MS-B86bl gives the (11-20) surface of ordered In0.25Al0.75As0.5Sb0.5 (space group P3m1, no. 156) (10.6 Å film) an ionization energy of 4.8 eV. r2SCAN+rVV10 gives ordered Zr3Se1.5S0.5 (space group Amm2, no. 38) (remark: doubtful: it includes the strain energy of another functional's geometry) a formation energy of -1.3 eV per atom. r²SCAN gives the (111) surface of nickel zinc carbide Ni6Zn2C (space group Fm-3m, no. 225) (12.5 Å film) a density of states within about 0.2 eV of the Fermi level of 0.512 states/eV per atom. B3LYP gives the barium scandium antimonide Ba3Sc2Sb4 (space group C2/m, no. 12) a theoretical widest gap near the Fermi level of 0.922 eV and a theoretical gap between filled and empty levels of 0.922 eV. LDA predicts that cobalt replacing platinum (site 1 of 2) in Ti-Pt-Al compound Ti6Pt7Al16 (space group Fm-3m, no. 225) (1 in 7) has a substitution energy of 0.9 eV. GGA-PBEsol predicts that Ge substituting for Sb in CaZnSbH (space group R-3m) (1 in 8) has a theoretical widest gap near the Fermi level of 0.240 eV and a theoretical gap between filled and empty levels of 0.000 eV. HSE06 gives the (001) surface of marrite (AgPbAsS3) (3.6 Å film) a theoretical smallest direct gap of 2.556 eV. SCAN+rVV10 gives platinum replacing tungsten in tungsten digermanide (space group I4/mmm, no. 139) (1 in 9) (remark: doubtful: it includes the strain energy of another functional's geometry) a substitution energy of 1.0 eV.